Formula  Symmetry  System  Method  Work function [eV]
HfS4V  P2/c  isolated sheet, number of layers: 2  GGA-PBE  6.0